ZrTeS in P3m1
functional: r2SCAN+rVV10
mean Bader basin volume (Zr): 13.7 Å³
mean Bader basin volume (Te): 37.7 Å³
mean Bader basin volume (S): 29.5 Å³

MnIrGa in P-62m
functional: r2SCAN meta-GGA
mean Bader basin volume (Mn): 10.9 Å³
mean Bader basin volume (Ir): 20.2 Å³
mean Bader basin volume (Ga): 12.5 Å³

HfNbAg in P4/nmm
functional: r2SCAN meta-GGA
mean Bader basin volume (Hf): 16.7 Å³
mean Bader basin volume (Nb): 19.7 Å³
mean Bader basin volume (Ag): 20.1 Å³

Ag2P2O7 in C2/m
functional: r2SCAN meta-GGA
mean Bader basin volume (Ag): 16.4 Å³
mean Bader basin volume (P): 2.8 Å³
mean Bader basin volume (O): 14.4 Å³

RuRh2Al8 in Immm
functional: r2SCAN meta-GGA
mean Bader basin volume (Ru): 29.2 Å³
mean Bader basin volume (Rh): 33.0 Å³
mean Bader basin volume (Al): 8.3 Å³

Zr3C in Immm
functional: r2SCAN meta-GGA
mean Bader basin volume (Zr): 20.4 Å³
mean Bader basin volume (C): 16.0 Å³

Hf2ZrCu9 in R-3m
functional: r2SCAN meta-GGA
mean Bader basin volume (Hf): 14.9 Å³
mean Bader basin volume (Zr): 15.2 Å³
mean Bader basin volume (Cu): 13.7 Å³

Y2Ta4In3C3 in C2/c
functional: r2SCAN meta-GGA
mean Bader basin volume (Y): 15.2 Å³
mean Bader basin volume (Ta): 15.3 Å³
mean Bader basin volume (In): 25.5 Å³
mean Bader basin volume (C): 13.2 Å³

FePd9Sn2 in P4/mmm
functional: r2SCAN meta-GGA
mean Bader basin volume (Fe): 11.0 Å³
mean Bader basin volume (Pd): 16.0 Å³
mean Bader basin volume (Sn): 15.4 Å³

YRhAu2 in P4/mmm
functional: r2SCAN meta-GGA
mean Bader basin volume (Y): 13.0 Å³
mean Bader basin volume (Rh): 18.6 Å³
mean Bader basin volume (Au): 20.4 Å³

TlScSe2 in P63/mmc
functional: r2SCAN+rVV10
mean Bader basin volume (Tl): 28.8 Å³
mean Bader basin volume (Sc): 10.8 Å³
mean Bader basin volume (Se): 31.3 Å³

BaSr3Pu2N6 in C2/m
functional: r2SCAN meta-GGA
mean Bader basin volume (Ba): 24.0 Å³
mean Bader basin volume (Sr): 18.2 Å³
mean Bader basin volume (Pu): 17.2 Å³
mean Bader basin volume (N): 16.7 Å³

Na2LaSbS4 in Imma
functional: r2SCAN meta-GGA
mean Bader basin volume (Na): 9.7 Å³
mean Bader basin volume (La): 20.9 Å³
mean Bader basin volume (Sb): 20.6 Å³
mean Bader basin volume (S): 33.2 Å³

Sr3BiI3 in Pm-3m
functional: r2SCAN+rVV10
mean Bader basin volume (Sr): 21.2 Å³
mean Bader basin volume (Bi): 61.4 Å³
mean Bader basin volume (I): 56.0 Å³

(C4N4S4Cl2)(PF6) in C2/c
functional: r2SCAN+rVV10
mean Bader basin volume (C): 7.4 Å³
mean Bader basin volume (P): 2.1 Å³
mean Bader basin volume (N): 15.4 Å³
mean Bader basin volume (S): 22.8 Å³
mean Bader basin volume (Cl): 28.4 Å³
mean Bader basin volume (F): 14.2 Å³

Fe2WO6 in Pnnm
functional: r2SCAN+U
mean Bader basin volume (Fe): 7.7 Å³
mean Bader basin volume (W): 8.5 Å³
mean Bader basin volume (O): 13.0 Å³

C26H34N4 in P-1
functional: r2SCAN+rVV10
mean Bader basin volume (C): 9.0 Å³
mean Bader basin volume (H): 6.4 Å³
mean Bader basin volume (N): 11.7 Å³

Ca2Ir4GeSi3 in P-4m2
functional: r2SCAN meta-GGA
mean Bader basin volume (Ca): 12.5 Å³
mean Bader basin volume (Ir): 24.1 Å³
mean Bader basin volume (Ge): 14.3 Å³
mean Bader basin volume (Si): 11.4 Å³

Ca3Zn4Ga4 in Immm
functional: r2SCAN meta-GGA
mean Bader basin volume (Ca): 14.5 Å³
mean Bader basin volume (Zn): 20.6 Å³
mean Bader basin volume (Ga): 24.7 Å³

C19H20O in Cmc21
functional: r2SCAN+rVV10
mean Bader basin volume (C): 10.1 Å³
mean Bader basin volume (H): 6.8 Å³
mean Bader basin volume (O): 17.7 Å³

NH4F-I
functional: r2SCAN+rVV10
mean Bader basin volume (N): 17.6 Å³
mean Bader basin volume (H): 2.4 Å³
mean Bader basin volume (F): 18.2 Å³

Yb3Cu6Sn5 in Immm
functional: r2SCAN meta-GGA
mean Bader basin volume (Yb): 16.8 Å³
mean Bader basin volume (Cu): 15.7 Å³
mean Bader basin volume (Sn): 25.3 Å³

Nb5Ir4Au in P4/mmm
functional: r2SCAN meta-GGA
mean Bader basin volume (Nb): 13.1 Å³
mean Bader basin volume (Ir): 18.9 Å³
mean Bader basin volume (Au): 20.4 Å³

Pt8In2Bi in P4/mmm
functional: r2SCAN meta-GGA
mean Bader basin volume (Pt): 18.3 Å³
mean Bader basin volume (In): 12.7 Å³
mean Bader basin volume (Bi): 20.1 Å³